DFT results

Al$_{12}$P$_{10}$SbAs in Amm2, No. 38 | r²SCAN+rVV10 (remark: doubtful: it includes the strain energy of another functional's geometry) | alloy formation enthalpy from the Pmm2 parent compounds Al$_6$P$_5$As and Al$_6$P$_5$Sb 1.852 meV per atom